{"compound": "GaAl2Mn6V3", "space_group": "Immm", "method": "GGA-PBEsol", "remark": "doubtful", "energy of mixing from VMn2Ga and VMn2Al in the Fm-3m structure [meV/atom]": -1.329, "Poisson's ratio (Hill average)": 0.285, "longitudinal speed of sound in a polycrystal [km/s]": 7.028, "transverse speed of sound in a polycrystal [km/s]": 3.855, "elastic Debye temperature [K]": 561.9}